r²SCAN run on Cr2Ru2C (P63/mmc) finished: shear modulus = 162 GPa, Young's modulus = 393 GPa
r²SCAN run on CuK₂CsO₂ (I4/mmm, tetragonal) finished: energy of formation = -1.18 eV per atom